According to r2SCAN molecular dynamics, the recoil ejection of Mo from the surface of pristine Mo(100) after an uptake of 5.1 F atoms nm⁻² (kick along the outward normal to the Mo atom, which has 9 Mo-Mo and 1 Mo-F bonds to the surface and lies 1.48 Å below the highest atom, 0.79 nm² cell at 0 K, one trajectory after a recoil of 7.082 eV) has an E⊥(Mo) at t = 178.55 fs of 0.55 eV and an E⊥(Mo) at t = 230.73 fs of 0.38 eV.